DFT results

Formula; Symmetry; System; Functional; Remark; Surface energy σ [J m⁻²]
HfTaSi; P4/nmm; (100) surface, 7.6 Å film; rev-vdW-DF2; doubtful: it includes the strain energy of another functional's geometry; 2.70
Rb4GaI5; I4; (100) surface, 16.9 Å film; HSE06 hybrid DFT; doubtful: it includes the strain energy of another functional's geometry; 0.09
Ni2AuSn(101) surface; I4/mmm, no. 139; thickness t = 8.8 Å; DFT (PBEsol); -; 1.19
WCr3; Fm-3m; (110) surface, 4.1 Å film; r2SCAN meta-GGA; -; 3.29
Ca4MgTe5(11-20) surface; R-3m, no. 166; thickness t = 6.6 Å; PET-MAD-S 1.6 (machine-learned potential); -; 0.72
pilsenite (Bi4Te3); -; (11-20) surface, thickness t = 4.5 Å; DFT (PBEsol); -; 0.34
PdAuBi4; P21/c; (001) surface, 10.2 Å film; vdW-DF2; doubtful: it includes the strain energy of another functional's geometry; 0.38
Ti2Se3(10-11) surface; R-3c, no. 167; thickness t = 10.3 Å; r2SCAN+D3(BJ)-ATM; -; 0.98
Mo2CoB2; Immm; (100) surface, 9.4 Å film; HSE06 hybrid DFT; doubtful: it includes the strain energy of another functional's geometry; 4.25
SrSeO4; P21/c; (001) surface, 3.5 Å film; DFT (PBEsol); -; 0.35
Ti6BP2(10-10) surface; P-62m, no. 189; thickness t = 16.9 Å; PET-OMat-S (machine-learned potential); -; 1.98
HgZn4SeTe4(11-20) surface; R3m, no. 160; thickness t = 4.3 Å; PET-OMat-S+D3(BJ) (machine-learned potential); -; 0.33
Sc4RhPd2Au(10-10) surface; R-3m, no. 166; thickness t = 4.0 Å; PET-OMAD-S (machine-learned potential); -; 1.46
ZrRuIrAl(110) surface; F-43m, no. 216; thickness t = 8.8 Å; DFT-LDA; doubtful: it includes the strain energy of another functional's geometry; 2.59
In3Ga2Te5(100) surface; I4/mmm, no. 139; thickness t = 8.6 Å; DFT-LDA; doubtful: it includes the strain energy of another functional's geometry; 0.43
ZrAg5(110) surface; P4/mmm, no. 123; thickness t = 6.2 Å; HSE06 hybrid DFT; doubtful: it includes the strain energy of another functional's geometry; 1.04
VMo(100) surface; P4/nmm, no. 129; thickness t = 12.2 Å; MACE-MPA-0 (machine-learned potential); doubtful: the cells may differ in a second way, such as a distortion that only some of them made, so their differences needn't come from the stated change; 3.19
BaCaSi(010) surface; Pnma, no. 62; thickness t = 12.5 Å; MACE-MPA-0+D3(BJ) (machine-learned potential); -; 0.74
MgY2Ga2(100) surface; P4/mbm, no. 127; thickness t = 14.6 Å; DFT (PBEsol); -; 1.44
ScCoBN(100) surface; P4/nmm, no. 129; thickness t = 4.9 Å; r2SCAN meta-GGA; -; 2.67
BaRh4Sn6(001) surface; I-42m, no. 121; thickness t = 14.4 Å; r2SCAN meta-GGA; -; 0.93
Y2ScRh3(010) surface; Cmmm, no. 65; thickness t = 14.1 Å; HISS; doubtful: it includes the strain energy of another functional's geometry; 1.32
MgTiZn2(110) surface; Fm-3m, no. 225; thickness t = 6.7 Å; DFT (PBEsol); -; 1.37
Ir4Ni5; I4/mmm; (110) surface, 5.5 Å film; vdW-DF2; doubtful: it includes the strain energy of another functional's geometry; 2.12
Cd3Zn2S2Te3(100) surface; Imm2, no. 44; thickness t = 4.3 Å; DFT (PBEsol); -; 0.27
Ta3W2Mo3(100) surface; Immm, no. 71; thickness t = 8.0 Å; HSE06 hybrid DFT; doubtful: it includes the strain energy of another functional's geometry; 3.79
YPd2Si(10-10) surface; P6_3/mmc, no. 194; thickness t = 3.7 Å; AM05; doubtful: it includes the strain energy of another functional's geometry; 1.93
Pb4SnS2Se3(010) surface; Cm, no. 8; thickness t = 4.2 Å; r2SCAN meta-GGA; -; 0.19
Mg4Zn3; P63/m; (0001) surface, 9.2 Å film; r2SCAN+D3(BJ)-ATM; -; 0.82
IrCo2Al4(0001) surface; R-3m, no. 166; thickness t = 12.9 Å; HSE12s; doubtful: it includes the strain energy of another functional's geometry; 1.96
La2Pd6B(0001) surface; R-3m, no. 166; thickness t = 10.3 Å; DFT (PBEsol); -; 1.02
NpOS(100) surface; P4/nmm, no. 129; thickness t = 3.7 Å; r2SCAN meta-GGA; doubtful: it includes the strain energy of another functional's geometry; 0.41